Simulation summary

formula; symmetry; system; functional; remark; result
Rb2PbO3; Cmc21; holes; HSE06 + SOC; -; "thermoelectric power at 600 K and a carrier density of 1e+18 cm⁻³ 735 μV K⁻¹; thermoelectric power at 600 K and a carrier density of 1e+19 cm⁻³ 537 μV K⁻¹; thermoelectric power at 600 K and a carrier density of 1e+20 cm⁻³ 337 μV K⁻¹; thermoelectric power at 600 K and a carrier density of 1e+21 cm⁻³ 129 μV K⁻¹"
rhombohedral perovskite LaAlO3; -; vacant Al site; HSE; the host may rearrange around v_Al(+1); "donor level (+/0) above Ev 0.71 eV; donor level (+/0) below Ec 4.75 eV"
Rh2Pt5; C2/m; -; r2SCAN + SOC; -; "μ_orb of Rh (spins ∥ [2 0 −1]) 0.027 μB; Rh orbital moment for magnetization along the b axis 0.045 μB"
Mg3Ir2Ga9; No. 71; Ir-193 Moessbauer spectrometry; r²SCAN; -; "Mössbauer quadrupole splitting of iridium 0.85 mm/s; Ir-site Vzz 5.09 ×10²¹ V/m²; iridium electric field gradient (EFG) asymmetry parameter 0.72"
cubic InAs (100)/chalcopyrite ZnSnSb2 (100) interface, lattice match 3; -; -; r2SCAN+rVV10 with HSE06 band edges; not checked against measurements; "valence band offset (InAs relative to ZnSnSb2) -0.55 eV; conduction band offset (InAs relative to ZnSnSb2) -0.63 eV"
BaCrSe2F; No. 11; -; r2SCAN + SOC; -; orbital moment per Cr atom for M ∥ [0.30 0 1] -0.006 μB
A-site-ordered perovskite LaCu3Fe4O12; -; at 600 K; r2SCAN+U; -; "wavenumber below which modes carry 50% of the heat in a polycrystal with 100 nm grains 89 cm-1; wavenumber below which modes carry 90% of the heat in a polycrystal with 100 nm grains 237 cm-1"
BiGeTe3; P-31m; interstitial H; DD-RSH-CAM; -; "transition level (+/-) above Ev 0.33 eV; transition level (+/-) below Ec 0.39 eV"
MnFePt2; No. 65; -; r2SCAN + SOC; -; "Mn orbital moment for magnetization along the c axis 0.024 μB; Fe orbital moment for magnetization along the c axis 0.038 μB; manganese orbital moment m_orb for S ∥ a 0.028 μB; iron orbital moment m_orb for S ∥ a 0.054 μB"
HfGa2; No. 141; free holes; r2SCAN + SOC; The undoped crystal's own electrons and holes change the coefficient by 10 μV/K or more up to 10²¹ per cm³ at 300 K, up to 10²¹ at 600 K and up to 10²¹ at 900 K, and the second set's often at heavier doping and lower temperature too. Those values hang on the overlap, and on giving electrons and holes the same relaxation time. HSE06 gives these bands no gap; maximum S²σ/τ at 300 K 1.1 ×10¹⁰ W/(m K² s)
ScInSe2; No. 160; Sc on the In site; HSE; further charges may be stable; "donor level (+/0) above Ev 0.24 eV; donor level (+/0) below Ec 0.15 eV"
Ag6AuGe; No. 38; -; r²SCAN; -; "Au-site Vzz -3.45 ×10²¹ V/m²; gold electric field gradient (EFG) asymmetry parameter 0.49; absolute value of the nuclear quadrupole coupling constant of gold 45.7 MHz; highest NQR transition frequency for Au 23.7 MHz"